formula  symmetry  system  theory  electronic density of states near the Fermi level (within about 0.4 eV) [states/eV per atom]
AgSnBi  R-3m  neutral Sn vacancy, 24-atom cell  GGA-PBEsol  0.324
Ta4WTe10  Cm, monoclinic  substitutional Bi on the Te site (Bi_Te) (site 5 of 10), substitution level 1/30  optB88-vdW  0.612